reactant complex of the gas-phase abstraction Rh(Me-amd)(CO)2 + Br → Rh(CH3NC(CH3)NCH2)(CO)2 + HBr, doublet; Me-amd: N,N'-dimethylacetamidinate | r2SCAN-D4//ωB97X-D3(BJ) (remark: not checked against measurements) | enthalpy at 298 K relative to the separated reactants: -151.4 kJ/mol